Calculations on the reaction Si-CH3 + NH3 → Si-NH2 + CH4 of one molecule with one Si-CH3 bond in a-SiCN:H with 39 at.% H (modeled as Si<sub>36</sub>N<sub>22</sub>C<sub>28</sub>H<sub>54</sub>) (at one 1.86 Å Si–C linkage selected for a low-energy saddle point, target Si bonded to 2 N and 2 C, leaving C to 3 H and 1 Si, with Si–C–X angles of 110°, 111° and 112°) with PBE0-D3(BJ) on r2SCAN+rVV10 geometries (remark: not checked against measurements; the glass is a bond-switching model) yield an energy of the pre-reaction complex relative to the gas-phase molecule and the bare glass of -0.37 eV.